First-principles data

1. triclinic AuSe4S2Br2(110) surface (#2): r²SCAN+rVV10 specific surface energy 0.26 J m⁻²
2. orthorhombic BaIn4Se7(100) surface (#31): r²SCAN+rVV10 specific surface energy 0.53 J m⁻²